We ran N12 on a neutral In-on-Lu antisite in Ba2LuInSe5 (P21) (36-atom cell, from the pure elements) (remark: doubtful: it includes the strain energy of another functional's geometry) and found that its E_form is 3.4 eV.